| Formula | Symmetry | System | Theory | Remark | Result |
|---|---|---|---|---|---|
| a-SiO2 with a surface OH coverage of 4.1 per nm² | - | reaction O-H* + Hf(NMe2)4 → O-Hf(NMe2)3* + HNMe2 (Hf(NMe2)4 = tetrakis(dimethylamido)hafnium) at a full inhibitor layer of tris(dimethylamino)(methyl)silane (bound by SiMe(NMe2)3 + H* → SiC5H15N2* + C2H7N; 1.4 per nm²), less one molecule per cell,, 1.45 nm² cell, gas at 10 Pa | transition-state theory on HSE06-D3(BJ)//r²SCAN+rVV10 | not checked against measurements; an upper limit; one patch of a glass that a learned potential made; other bonds change too; the slab has a lower form; with estimated vibrations | log10 of the net rate per site in s⁻¹, ignoring competing reactions (150 °C) 4.1; log10 of the net rate per site in s⁻¹, ignoring competing reactions (250 °C) 4.1; log10 of the net rate per site in s⁻¹, ignoring competing reactions (350 °C) 4.0 |
| 4H-SiC | P6_3mc | vacancy–P defect pair (V_C–P_C), 4H polytype, charge 0, spin 1/2, on the hexagonal site of C and the quasi-cubic site of C, about Cs symmetry, nucleus: C with 4 Si at 1.86 to 1.90 Å, 1.9 Å from the atom with the most spin, mean of 2 alike | DFT-HSE06 | this charge is never the stable one | isotropic ¹³C hyperfine coupling a 5.00 MHz; axial ¹³C hyperfine coupling b (A∥ = a + 2b) 1.67 MHz; net spin on the atom (in its Voronoi cell) 0.015 electrons; net s spin on the atom (in its PAW sphere) 0.001 electrons; net p spin on the atom (in its PAW sphere) 0.005 electrons |
| HfO2 | Pca21 | Ti on Hf's site, net spin 2 μB at charge +2 and 1 μB at charge +1 | DFT-r2SCAN | the same atoms are lower as another defect; one charge would lose its carrier to a band; from an extrapolated curve; such values missed their lab check | relaxation energy (charge +2, from the geometry of charge +1) 0.78 eV; Huang Rhys factor (charge +2, from the geometry of charge +1) 27 |
| Ni2Si | Pnma | stoichiometric crystal | RPBE + transition-state theory with r²SCAN vibrations | the same calculation in r2SCAN missed its lab check on diffusion in compounds; a lower path may exist | Arrhenius activation energy at 300 °C of the net-transport (not tracer) diffusivity of Ni (along b) 1.61 eV; log10 of the net-transport (not tracer) diffusivity of Ni in cm²/s at 100 °C (along b) -24.0; log10 of the net-transport (not tracer) diffusivity of Ni in cm²/s at 300 °C (along b) -16.4; log10 of the net-transport (not tracer) diffusivity of Ni in cm²/s at 400 °C (along b) -14.3 |
| water-induced Sc–N bond scission in aqueous Sc(OH)2(H2O)-NHSc(OH)2(H2O) (a molecular model of ScN) | - | 3 further explicit waters, in pure water, hydrolysis | PBE0-D3(BJ)/SMD//B3LYP-D4 | this method missed its lab check; includes the metal's uptake of water; the metal may hold too few waters; forms with a further bridge, which can be much lower, were left out | Gibbs energy of the reactant complex relative to the separated reactants (25 °C) -51.9 kJ/mol; Gibbs energy of the transition state relative to the separated reactants (Sc-N breaks and H transfer, 25 °C) -5.5 kJ/mol; Gibbs energy of the product complex relative to the separated reactants (25 °C) -99.4 kJ/mol |
| gas-phase addition pathway from MoO2Cl2 + NH3 to Mo(NH2O)(OH)Cl2 | - | - | ωB97X-D3(BJ) | spin-contaminated | transition-state entropy at 298 K and 1 bar (relative to the separated reactants, singlet path, step 2 of 2) -139.8 J/(mol K); zero-point contribution to the transition-state enthalpy (relative to the separated reactants, singlet path, step 2 of 2) 2.6 kJ/mol |
| gaseous Mo(CO)4(N2) | - | name: tetracarbonyl(dinitrogen)molybdenum | r²SCAN-D4//ωB97X-D3(BJ) | - | vertical ionization energy 8.47 eV |
| an O vacancy in amorphous Ga-Zn oxide (Ga:Zn = 1:1) | - | mean over sites | DFT-r2SCAN | a learned potential made the glass; probably too shallow; leaves out levels buried in the valence band, so may be too shallow | filled Kohn-Sham defect level relative to the conduction band minimum (charge 0) -1.39 eV |
| amorphous indium-gallium oxide (3:1 In:Ga) | - | In atom (bonded to 5 O; to 6 O without the defect; 2.66 Å from the defect) at an O vacancy (charge +2; the missing O was bonded to 3 In and 1 Ga; nearest metals In at 2.4 Å, In at 2.4 Å, In at 2.7 Å, Ga at 3.0 Å and Ga at 3.5 Å) | DFT-r2SCAN | such values missed their lab check, which had only other elements; a learned potential made the glass; includes a lasting rearrangement of the glass | quadrupole coupling C_Q of ¹¹⁵In -267 MHz; field-gradient asymmetry η 0.87 |
| a-Al2O3 with a surface OH coverage of 7.2 per nm² | - | reaction [C5H7O2]* + MoOCl4 → Cl* + [C5H7O2]MoOCl3* at a full inhibitor layer of acetylacetone (enol) (bound by Hacac + OH* → C5H7O2* + H2O; 3.6 per nm²), 1.11 nm² cell, gas at 10 Pa | transition-state theory on rev-vdW-DF2//r²SCAN+rVV10 | not checked against measurements; a higher saddle may lie on the way; an unconfirmed saddle; one patch of a glass that a learned potential made; the adsorbed precursor is ionized, so this holds only at about one per cell; the slab has a lower form; with estimated vibrations | log10 of the rate constant of the reaction from the adsorbed state in s⁻¹ (400 °C) -11.0 |
| low-density a-InGaZnO4 model with ρ = 5.24 g·cm⁻³ | - | H atom (of a hydroxyl; nearest O at 0.987 and 1.78 Å; its O has In at 2.13 Å (which has 5 O), In at 2.19 Å (6 O)) at interstitial H (charge +1; as a hydroxyl; nearest metals In at 2.6 Å, In at 2.6 Å, In at 2.9 Å, Ga at 3.1 Å and In at 3.1 Å) | LAK on r²SCAN geometries | such values missed their lab check, which had only other elements; a learned potential made the glass | quadrupole coupling C_Q of ²H 0.225 MHz; field-gradient asymmetry η 0.12 |
| In dangling bond (backed by two As and one O) with added F near the interface of HfO2 on In-terminated InAs(001) | - | 0.2 Å into the InAs from interface 1, the upper cation-terminated (001) face of InAs against HfO2 | DFT-r2SCAN | one site in one model; the site was built around H, so may be tight; a lower structure may be missing; the passivant also bonds to other atoms; not checked against measurements | passivation reaction energy (negative if exothermic) exchanging atoms with F2 molecules (Fermi level at mid-gap of InAs) -3.63 eV; passivation reaction energy (negative if exothermic) from HF, releasing 1/2 H2 (Fermi level at mid-gap of InAs) -0.82 eV |
| gas-phase reaction RhCp(CO)(N2) → RhCp(CO) + N2 | - | - | a collision-limit estimate on PBE0-D3(BJ) | not checked against measurements; a ground state's spin is unsure | log10 of an upper bound on the high-pressure rate constant in s⁻¹ (200 °C) 5.1; log10 of an upper bound on the high-pressure rate constant in s⁻¹ (300 °C) 7.2; log10 of an upper bound on the high-pressure rate constant in s⁻¹ (400 °C) 8.8 |
| amorphous phase of In-Ga-Zn-O with 2:1:1 cation stoichiometry | - | O atom (bonded to 1 In, 1 Ga and 1 Zn; 3.01 Å from the defect) at an O vacancy holding one H (charge -1; as H on metal; the missing O was bonded to 1 Ga and 2 Zn; nearest metals Zn at 1.6 Å, Ga at 1.6 Å, Zn at 2.2 Å, Zn at 2.6 Å and In at 3.3 Å) | DFT-r2SCAN | such values missed their lab check; a learned potential made the glass; the structure isn't a minimum in HSE06; it may ionize in a larger cell; metals trap two of the electrons, and in HSE06 such forms are almost never as stable as charge +1 | quadrupole coupling C_Q of ¹⁷O 4.12 MHz; field-gradient asymmetry η 0.86 |
| the gas-phase dissociative ionization e⁻ + HN3 → NNN + H⁺ + 2 e⁻ | - | parent molecule: hydrazoic acid | r²SCAN-D4//ωB97X-D3(BJ) | - | thermochemical threshold energy at 0 K 17.24 eV |
| Ti5Si3 | P6_3/mcm | 0.2 at.% excess Ti | r²SCAN + transition-state theory with r²SCAN vibrations | this method missed its lab check on diffusion in compounds; uses lower magnetic states in which it wasn't relaxed; a lower path may exist | Arrhenius activation energy at 300 °C of the net-transport (not tracer) diffusivity of Ti (along c) 2.74 eV; log10 of the net-transport (not tracer) diffusivity of Ti in cm²/s at 100 °C (along c) -38.4; log10 of the net-transport (not tracer) diffusivity of Ti in cm²/s at 300 °C (along c) -25.5; log10 of the net-transport (not tracer) diffusivity of Ti in cm²/s at 400 °C (along c) -21.9; prefactor of the net-transport (not tracer) diffusivity of Ti (along c) 0.04 cm²/s; activation volume of the net-transport (not tracer) diffusivity of Ti (along c) -0.10 atomic volumes |